Computed values

Compound & Symmetry & Case & Method & Density of states within about 0.2 eV of the Fermi energy [states/eV per atom] \\
\hline
orthorhombic NiCoSi4 & Pmmn & (100) face, film thickness 7.5 Å & PBEsol & 0.436 \\